Calculated properties

P-3m1 SnSe2(0001) on R-3m Ba3As2O8(0001); r2SCAN+rVV10; ideal work of separation (W_sep) 0.26 J m-2; shortest interatomic distance across the interface 3.46 Å; interface dipole barrier 0.59 eV
a-Sc0.9La0.1O1.5 on a GaN substrate; r2SCAN with hybrid band edges (remark: a learned potential made the glass; this method failed a lab check: barrier for electrons); conduction band offset (Sc0.9La0.1O1.5 minus GaN) 1.696 eV
AlGaN2 (0001) contacted by ZrGa; r2SCAN with HSE06 band edges (remark: this method failed its lab check); electron injection barrier -0.07 eV; hole injection barrier 4.26 eV
a-Al2O3 with a largely disordered IrSc metal gate, interfacial oxygen 7 nm⁻²; r2SCAN (remark: a learned potential made the glass); vacuum work function of the electrode cleaved from the insulator 3.684 eV
R-3m Sb2Te3(0001) on P-3m1 La2O3(01-11); r2SCAN+rVV10; ideal work of separation (W_sep) 0.37 J m-2; shortest interatomic distance across the interface 3.12 Å; interface dipole barrier 0.25 eV
tetragonal Y2BiO2 (101)/hexagonal InN (10-10) stack; r2SCAN+rVV10 (remark: this method failed a lab check: work of separation); ideal work of separation (W_sep) 1.49 J m-2
SiO2/4H-SiC(0001) interface with Al on the Si site, 1.74×10¹⁴ per cm²; HSE06 (remark: includes band bending; an idealized interface; this method failed its lab check); dopant-induced potential step at the SiO2/SiC interface (positive when SiO2 bands rise relative to SiC) 0.33 eV
Er3Si5(0001)/Si(111) interface with S substituted for Si, 1.3×10¹⁴ per cm²; r2SCAN (remark: a lone dopant may differ; an idealized interface; this method failed its lab check); barrier height for electrons (Φ_B,n) 0.08 eV; hole Schottky barrier height 0.70 eV
tetragonal BaSrTi2O6 (110) [perovskite (100)] deposited on orthorhombic SrBi2Ta2O9 (100); r2SCAN+rVV10 with HSE06 band edges; E_v(BaSrTi2O6) - E_v(SrBi2Ta2O9) 0.02 eV; E_c(BaSrTi2O6) - E_c(SrBi2Ta2O9) -0.41 eV
InAlP2 (001) contacted by ScPd2Ga; r2SCAN; interfacial energy σ 0.45 J m-2
YLuO3/KNbO3 heterostructure, pseudomorphic on KNb0.75Sb0.25O3(001); a dielectric-dependent hybrid + SOC (remark: this method failed a lab check: barrier for electrons); E_c(KNbO3) - E_c(YLuO3) -3.638 eV
Li(110) on Si3N4(0001) (α-silicon nitride structure); r2SCAN+rVV10 (remark: this method failed its lab check); separation work 1.93 J m-2; work of adhesion W_ad (at most 2γ_metal) 1.10 J m-2; θ_c 0 degrees
tetragonal SrO2 (001) covered by cubic Ta3Al2C (100); r2SCAN+rVV10 with HSE06 band edges (remark: this method failed a lab check: a barrier's change between two metals on one substrate); electron injection barrier 1.15 eV; hole injection barrier 3.56 eV
a-HfSiO4 with a crystalline Ru3Ni metal gate, interfacial oxygen 2 nm⁻²; r2SCAN (remark: a learned potential made the glass; this method failed its lab check); WF_eff 5.108 eV
In substituting for Ga at the Pd(001)/GaN(0001) interface, 1.42×10¹⁴ per cm²; r2SCAN (remark: the cell has a built-in field; an idealized interface; this method failed its lab check on Si and Ge); barrier height for electrons (Φ_B,n) 1.46 eV; hole Schottky barrier height 0.89 eV
monoclinic Te2O5 (001)/orthorhombic Si2N2O (110) stack; r2SCAN+rVV10; ideal work of separation (W_sep) 2.48 J m-2; shortest interatomic distance across the interface 1.64 Å; interface dipole barrier 0.45 eV